{"formula": "α-cristobalite SiO2(101) surface with 4.9 single silanol groups/nm²", "case": "reaction O-SiMeCl2* + NH3 → O-SiMeCl(NH2)* + HCl (co-reactant's ligand exchange; following O-H* + SiMeCl3 → O-SiMeCl2* + HCl; the grafted Si is bonded to one O of the surface), A_cell = 1.63 nm²", "xc": "transition-state theory on RPBE//r2SCAN+rVV10", "remark": "r2SCAN+rVV10 missed its lab check on barriers", "log_10 r for barrier crossing from the gas phase (r in s⁻¹ per unoccupied site, p = 1 Torr, T = 100 °C)": -8.9, "log_10 r for barrier crossing from the gas phase (r in s⁻¹ per unoccupied site, p = 1 Torr, T = 200 °C)": -6.9, "log_10 r for barrier crossing from the gas phase (r in s⁻¹ per unoccupied site, p = 1 Torr, T = 300 °C)": -5.5, "log_10 r for barrier crossing from the gas phase (r in s⁻¹ per unoccupied site, p = 1 Torr, T = 400 °C)": -4.6, "base-10 log of the elementary-step rate constant, in s⁻¹, from the adsorbed initial state at 100 °C": -3.5, "base-10 log of the elementary-step rate constant, in s⁻¹, from the adsorbed initial state at 200 °C": -0.5}